AgCdSb2Se3S2(0001) slab (space group #160) by r2SCAN+rVV10 => specific surface energy 0.22 J/m2